Computed values

compound; symmetry; functional; result
Ca5Zn4; C2/m; r²SCAN; "elastic stiffness C11 32.7 GPa; elastic stiffness C12 32.1 GPa; elastic stiffness C13 20.6 GPa; elastic stiffness C22 37.9 GPa; elastic stiffness C23 31.0 GPa; elastic stiffness C33 43.5 GPa"
Ga6Ir5Rh; Cmmm; r²SCAN; "average Bader volume per Rh atom 15.7 Å3; average Bader volume per Ir atom 18.1 Å3; average Bader volume per Ga atom 9.9 Å3"
Sc3O3N; P21/m; r²SCAN; "dE_g/dP -3.1 meV/GPa; theoretical bandgap volume deformation potential α_V 0.57 eV; theoretical logarithmic volume derivative of the minimum direct bandgap 0.77 eV; bulk modulus 187 GPa"
InMn4GeC2; P-6m2; r²SCAN; "3d orbital population per Mn atom (occupied states) 5.7; occupied Mn 3d band center relative to the Fermi level -2.67 eV; 5s orbital population per In atom (occupied states) 1.1; occupied In 5s band center relative to the Fermi level -6.14 eV; 5p orbital population per In atom (occupied states) 2.3; occupied In 5p band center relative to the Fermi level -3.80 eV"
YbCa2SrSb2O; I4mm; r2SCAN+rVV10; "Sr 4d projected DOS at the Fermi level (states/eV per Sr atom) 0.002; Ca 3d projected DOS at the Fermi level (states/eV per Ca atom) 0.002; Yb 5d projected DOS at the Fermi level (states/eV per Yb atom) 0.002; Yb 4f projected DOS at the Fermi level (states/eV per Yb atom) 0.69; Sb 5s projected DOS at the Fermi level (states/eV per Sb atom) 0.00; Sb 5p projected DOS at the Fermi level (states/eV per Sb atom) 0.001"
C9H8N3O5SV; P21/m; r2SCAN with spin–orbit coupling; "spin splitting of the valence band 0.00 meV; spin-splitting coefficient α_VB 0.00 eV Å; spin-orbit-induced spin splitting in the conduction band 0.00 meV; conduction band spin splitting parameter α_c 0.00 eV Å"
CoSr3N3; P63/m; HSE06; theoretical electronic band gap 1.1 eV
Y2Mg3Ag4; P-3m1; r²SCAN; "bare conduction-electron plasma energy E_p 4.49 eV; lowest principal unscreened plasma frequency 4.38 eV; energy of the lowest plasmon mode 11.21 eV; −Re(ε)/Im(ε) at a wavelength of 633 nm 0.97; α_s (opaque sample) 34 %; VLT (10 nm film) 45 %"
Rh5La2As2; P4/mmm; r²SCAN; "bare conduction-electron plasma energy E_p 3.27 eV; lowest principal unscreened plasma frequency 3.07 eV; energy of the lowest plasmon mode 12.57 eV; −Re(ε)/Im(ε) at a wavelength of 633 nm 0.26; α_s (opaque sample) 41 %; VLT (10 nm film) 28 %"
Zr3Mg4; I4/mmm; r²SCAN; "σ_abs/V for a small spherical nanoparticle in water at λ = 400–700 nm 13 μm²/μm³; σ_abs/V for a small spherical nanoparticle in water at λ = 700–1350 nm 4.4 μm²/μm³"
Mn2TiGa; P4/mmm; r²SCAN; "Mn 3d projected DOS at the Fermi level (states/eV per Mn atom) 0.47; Ti 3d projected DOS at the Fermi level (states/eV per Ti atom) 0.32; Ga 4s projected DOS at the Fermi level (states/eV per Ga atom) 0.044; Ga 4p projected DOS at the Fermi level (states/eV per Ga atom) 0.15"
La4CmN5; I4; HSE06; theoretical electronic band gap 0.8 eV
Cu4Pd3Ti2; C2/m; r²SCAN; "interband contribution to ε_2 at 3 eV 22; interband contribution to ε_2 at 5 eV 6.8"
Co3Ti4Zr2C3; C2/c; r²SCAN; "V_zz at the Zr nucleus 2.96 ×10²¹ V/m²; asymmetry parameter of the electric field gradient at Zr 0.05; Zr NQCC (absolute value) 12.6 MHz; Zr NQR frequency ν_NQR (highest line) 3.78 MHz"
ZnCa2O3; Immm; r²SCAN; "Bader partial charge averaged over Ca sites 1.52 e; Bader partial charge averaged over Zn sites 1.25 e; Bader partial charge averaged over O sites -1.43 e"
VB4O7; Cmcm; r2SCAN+U; bulk modulus 220 GPa